{"formula": "Cu₂AgTi", "sg": "No. 225", "xc": "HSE06 hybrid DFT", "D(E) averaged from about 0.2 eV below to about 0.2 eV above E_F [states/eV per atom]": 0.641, "average Fermi velocity [10⁵ m/s]": 4.264}
{"formula": "SnZrScN", "sg": "No. 164", "xc": "DFT (PBEsol)", "D(E) averaged from about 0.2 eV below to about 0.2 eV above E_F [states/eV per atom]": 0.328, "G_H [GPa]": 82.55, "Hill-averaged Young's modulus [GPa]": 205.7, "C11 [GPa]": 240.9, "C12 [GPa]": 83.96, "C13 [GPa]": 78.44}
{"formula": "Co₃Ba₂S₅", "sg": "No. 65", "xc": "r2SCAN meta-GGA", "remark": "not the ground state", "D(E) averaged from about 0.2 eV below to about 0.2 eV above E_F [states/eV per atom]": 0.361, "spin polarization around the Fermi energy [%]": -71.62, "largest single-site spin moment (m_max) [Bohr magnetons]": 2.144}
{"formula": "YbHgSn", "sg": "P63mc", "case": "+2% biaxial strain in the (0001) plane", "xc": "r2SCAN+SOC", "remark": "doubtful", "D(E) averaged from about 0.2 eV below to about 0.2 eV above E_F [states/eV per atom]": 3.479}